| compound | space group | system | method | remark | result | measured |
|---|---|---|---|---|---|---|
| Zr6TiTe2 | #189 | in the Zr6NiTe2 lattice | DFT (LDA) | - | mean nearest-neighbour distance 2.786 Å; ⟨d⟩ from the Ti site to its 6 NNs 2.617 Å | - |
| Ba3Ti2SnO9 | #65 | - | DFT-PBE | - | longest center-to-vertex distance in the Ti coordination polyhedron 2.044 Å | - |
| ReSTe | #216 | +1.5% equibiaxial strain in (001) | DFT-PBE | - | calculated density 8.561 g cm⁻³; mean nearest-neighbour distance 2.507 Å; distance from tellurium to the closest atom in its first coordination shell 2.829 Å; longest center-to-vertex distance in the Te coordination polyhedron 2.852 Å; out-of-plane strain ε⊥ for the (001) orientation -1.305 % | - |
| Pt2Mo-type VNi2 | - | +3% uniaxial strain parallel to [100] | MEAM (force field) | - | total energy per atom referenced to zero strain 6.120 meV/atom; uniaxial tensile stress (negative in compression) 5.298 GPa | - |
| Ag2MnSnS4 | #121 | - | DFT-PBEsol | - | calculated density 4.759 g cm⁻³; mean nearest-neighbour distance 2.410 Å; lattice parameter a 5.565 Å; c-axis lattice parameter 11.66 Å; ⟨d⟩ from the Ag site to its 4 NNs 2.495 Å | Ag2MnSnS4 (orthorhombic): density = 4.55 g/cm³ (from X-ray cell) |
| Co2Pd | #164 | +0.75% uniaxial strain parallel to [0001] | PET-OMat-S (machine-learned potential) | - | average volume per atom 12.6 Å³ per atom | - |
| Mg6SeSTe4 | #21 | - | DFT-PBE | - | average volume per atom 30.9 Å³ per atom | - |
| BaPbTi2O6 | Amm2 | - | GW (G₀W₀@PBE) | - | computed VBM–CBM gap 3.60 eV | - |
| W2TeO9 | #123 | +1% equibiaxial strain in (001) | DFT-r2SCAN | - | total energy per atom referenced to zero strain 5.167 meV/atom; average of the two in-plane principal stresses (tension taken as positive) 6.365 GPa | - |
| InGaAsP | #160 | - | DFT-PBE | - | heat of formation -0.25 eV per atom | - |
| ScInSnSiO7 | P1 | - | RPBE | doubtful: it includes the strain energy of another functional's geometry | heat of formation -2.11 eV per atom | - |
| Fe2CoNiB4 | #6 | - | DFT-PBE | - | density of states within about 0.2 eV of the Fermi energy 0.465 states/eV per atom; spin polarization P close to the Fermi level -57.02 %; largest single-site spin moment (m_max) 0.898 Bohr magnetons | - |